La1 N4 Sc1 Sr3 (space group No. 14) / r2SCAN / density 4.82 g/cm³ / energy above competing phases 24 meV/atom / cohesive energy 4.79 eV/atom